Simulation summary

F-terminated amorphous HfO2 (6.7 F nm⁻²), reaction F* + Hf(MeCp)2Me(OMe) → OMe* + Hf(MeCp)2MeF (Hf(MeCp)2Me(OMe) = methoxo(methyl)bis(methylcyclopentadienyl)hafnium), simulation cell cross-section 1.19 nm²
functional: ωB97M-V//r²SCAN+rVV10
remark: not checked against measurements; one patch of a glass that a learned potential made; the slab has a lower form
adsorbed-product state energy with respect to the isolated reactants: -1.54 eV
ΔE_rxn (separated reactants → separated products): -0.21 eV
gaseous product desorption energy: 1.33 eV